| compound | space group | method | m_e* [mₑ] |
|---|---|---|---|
| Sr4BiTe2Br | No. 139 | r2SCAN+rVV10 | 0.36 |